DFT results

Calculations on an Y–Hf defect pair (Y_{Al}–Hf_{Al}) in wurtzite aluminum nitride (charge -1, spin 1, about Cs symmetry, nucleus: Y with 5 N at 2.18 to 2.97 Å, part of the defect, 2.92 Å from the atom with the most spin) with PBEsol on HSE06 geometries (remark: hardly checked against measurements for such a metal; the orbital term is left out, and may be large; the isotropic part lacks core polarization) yield an isotropic ⁸⁹Y hyperfine coupling a of -15.0 MHz and an axial ⁸⁹Y hyperfine coupling b (A∥ = a + 2b) of -3.23 MHz. With PBEsol on r2SCAN+rVV10 geometries, we obtain for Ruddlesden-Popper Sr5Ti4O13 ((001) film clamped to the lattice of LaNiO3, space group Ccce, the ideal Ruddlesden-Popper cell's axes a ≤ b) (remark: this method missed its lab check) an optical permittivity along a of 5.93, an optical permittivity along b of 5.93 and an optical permittivity along c of 5.59. With HSE06 + transition-state theory with r2SCAN prefactors, we obtain for H interstitial in 10:1:1 (In:Ga:Zn) amorphous In-Ga-Zn oxide (177-atom supercell, sample 7) (remark: a learned potential made the glass; the activation energy is too high, to judge by measurements) an activation energy of the defect's diffusivity (charge +1, 100 to 400 °C) of 1.20 eV and a log10 of the diffusivity's Arrhenius prefactor in cm²/s (charge +1, 100 to 400 °C) of -0.7. Calculations on the O atom (of those within 4 Å) whose 1s level changes most at interstitial H (charge -1) in amorphous indium gallium zinc oxide with an atomic ratio of In:Ga:Zn = 4:1:1 with r2SCAN (remark: such values missed their lab check; a learned potential made the glass; some sites aren't minima in HSE06; some sites include a lasting rearrangement of the glass; most sites probably have a lower form) yield a size of the quadrupole coupling C_Q of ¹⁷O (mean over 28 sites) of 3.72 MHz, a size of the quadrupole coupling C_Q of ¹⁷O (lowest of 28 sites) of 1.50 MHz, a size of the quadrupole coupling C_Q of ¹⁷O (highest of 28 sites) of 6.47 MHz, a scatter (1σ) of the size of the quadrupole coupling C_Q of ¹⁷O (over 28 sites) of 1.57 MHz, a size of the quadrupole coupling C_Q of ¹⁷O (mean over the 3 sites where it's bonded to 2 In and 1 Ga) of 4.93 MHz and a size of the quadrupole coupling C_Q of ¹⁷O (mean over the 3 sites where it's bonded to 2 In, 1 Ga and 1 Zn) of 2.67 MHz. With rev-vdW-DF2, we obtain for the band of the antisymmetric C-H stretch of CH3 bonded to N (4 modes per cell) at the reacting site before the step SiMe3* → SiMe2* + Me* (earlier: SiMe3(NMe2) dissociates at its bond to NMe2) on bare Al(111) (1.1 nm² cell) (remark: not checked against measurements) an infrared intensity (per cell, field normal to the surface) of 9.7 km/mol. With r2SCAN on HSE06 geometries, we obtain for Mo on C's site in C (Fd-3m) (charge -1, spin 1/2, about D2d symmetry, nucleus: C with 4 C at 1.53 to 1.55 Å, 4.38 Å from the atom with the most spin, mean of 4 alike) (remark: in a test radical the isotropic part was over 25% off the all-electron value) an isotropic ¹³C hyperfine coupling a of 2.95 MHz and an axial ¹³C hyperfine coupling b (A∥ = a + 2b) of 0.26 MHz. Calculations on substitutional Ir on the In site in wurtzite indium nitride (P6_3mc, No. 186) with HSE06 + a hydrogenic model with r2SCAN's band mass (remark: an unsure finite-size correction; spin-orbit coupling matters here, and is left out; less sure for a partly filled d or f shell; this method missed its lab check) yield a transition level above valence band (+2/+1) of 0.66 eV, a transition level below conduction band (+2/+1) of 0.02 eV, a transition level above valence band (+1/0) of 0.68 eV and a transition level below conduction band (+1/0) of 0.00 eV. With DD-r2SCAN, we obtain for a F–vacancy defect pair (F_{i}–V_{Si}) in 4H-silicon carbide (energetically preferred configuration in each charge state) (remark: not checked against measurements) a lowest principal value of the elastic dipole (positive if it expands the crystal) (charge -2, Fermi level at the valence band top) of 8.1 eV, a middle principal value of the elastic dipole (positive if it expands the crystal) (charge -2, Fermi level at the valence band top) of 10.8 eV and a highest principal value of the elastic dipole (positive if it expands the crystal) (charge -2, Fermi level at the valence band top) of 20.2 eV.